Computed values

1. Al2GaInO6 (Cm): DFT-PBEsol unit-cell parameter a 12.44 Å, b 3.086 Å, unit cell dimension c 5.843 Å, density ρ 5.072 g/cm^3, average nearest-neighbor distance ⟨d_NN⟩ 1.828 Å, conventional unit-cell parameter β 102.6 deg
2. anti-CdI2-type Ti2O (P-3m1), (11-20) surface, 6.0 Å film: DFT (LDA) electron work function 3.4 eV
3. VNbO4 (P21/c), (010) surface, 4.7 Å film: DFT-PBEsol (remark: doubtful: the gap is so narrow that the bands may be crossed or inverted) calculated bandgap 0.1 eV
4. Zr2HfN3 (P-3m1): r2SCAN+rVV10 (remark: doubtful: it includes the strain energy of another functional's geometry) formation energy -2.1 eV per atom
5. SiGe (C2/m): PET-OMat-S (machine-learned potential) volume 22 Å3/atom
6. (100)-oriented NiPtCo surface (P4/nmm), 3.9 Å film: PET-OMat-S (machine-learned potential) E_surf 2.2 J m-2
7. AlGaIn2N4 (Pm): DFT-PBE volume 14 Å3/atom
8. (11-20)-oriented h-MgO surface, 7.0 Å film: HSE06@PBE ionisation energy 6.6 eV; vs lab value: MgO (Fm-3m): ionisation energy = 6.7 eV (MIES)
9. Cd3Mg3SeTe5 (P3m1), Ga(Mg) defect (site 2 of 3), 1 in 9: DFT-PBEsol (remark: doubtful) net spin magnetisation per cell 0.334 Bohr magnetons, maximum spin magnetic moment on a single atom 0.073 Bohr magnetons
10. WMn2Sn (Fm-3m), (110) surface, 8.6 Å film: DFT-r2SCAN (remark: doubtful) D(E) averaged from about 0.2 eV below to about 0.2 eV above E_F 1.065 states/eV per atom
11. HgRh2Li4Si (R3m), In(Si) defect, 1 in 4: DFT-PBE D(E) averaged from about 0.4 eV below to about 0.4 eV above E_F 0.363 states/eV per atom
12. In2Ga5P7 (Imm2), neutral In vacancy, 28-atom cell: DFT-PBEsol (remark: doubtful) net spin magnetisation per cell 0.186 Bohr magnetons, maximum spin magnetic moment on a single atom 0.070 Bohr magnetons